DFT results

Q: What does r²SCAN+U give for OsCoF$_{6}$ (R-3, no. 148)?
A: The calculated direct gap E$_{g}$^dir is 0.77 eV.

Task: estimate the r2SCAN result for Fe$_{5}$Li$_{2}$S$_{8}$ (P1, no. 1).
Answer: net spin moment 0.3 Bohr magnetons per atom

Q: What does PBE give for TlLuO2 (P63/mmc)?
A: The average volume per atom is 17 A^3/atom.

Task: estimate the LDA against the same mixture result for CuLuSe$_{2}$ (P2$_{1}$/c, no. 14) (compare: mixture).
Answer: energy above the competing phase assemblage in the local-density approximation 12 meV/atom

Task: estimate the r2SCAN result for CuTl$_{2}$F$_{4}$ (C2/m, no. 12).
Answer: net spin moment 0.0 Bohr magnetons per atom

Q: What does r2SCAN give for CoK$_{4}$O$_{2}$I (Immm, no. 71)?
A: The formation enthalpy is -1.2 eV/atom.

Task: estimate the r²SCAN+rVV10 result for WPdSr$_{2}$O$_{6}$ (P2$_{1}$/c, no. 14).
Answer: largest local moment 1.24 Bohr magnetons, saturation magnetisation μ_0M_s 0.00 T and energetic preference for ferromagnetism over the lowest-lying alternative ordering -80 meV per magnetic atom

Q: What does r²SCAN+U+rVV10 give for MnNi$_{3}$Cl$_{8}$ (R-3m, no. 166)?
A: The crystal density is 3.44 g/cm³ and the energy relative to competing phases is 10 meV/atom.